r2SCAN+rVV10 predicts that a BaO(100)/CaGa₂As₂(101̄4) junction has an interface separation energy of 0.884 J m⁻², a minimum atom–atom distance between film and substrate of 1.98 Å and a dipole-induced potential shift at the interface of -2.65 eV.
r2SCAN+rVV10 gives a Sb₂Te₃(0001)/MgCl₂(0001) junction an interface separation energy of 0.182 J m⁻², a minimum atom–atom distance between film and substrate of 3.73 Å and a dipole-induced potential shift at the interface of 0.0961 eV.